FrRbKNaOBr2 (Imm2) was studied in DFT-LDA, where its formation energy equals -1.7 eV per atom.

In experiments on PrSF (P4/nmm), the optical gap is 2.6 eV (tetragonal, PbFCl type, diffuse reflectance). tetragonal PrSF (P4/nmm, tetragonal) was studied in HSE, where its calculated band gap equals 2.1 eV.

Na2CoO2 (R-3m) was studied in GGA-PBEsol (remark: without LO-TO splitting), where its highest zone-center phonon equals 435 cm⁻¹.

rhombohedral magnesium mercury zinc telluride (Mg2HgZn2Te5) (R3m, rhombohedral) was studied in DFT-LDA, where its volume equals 31 Å³ per atom.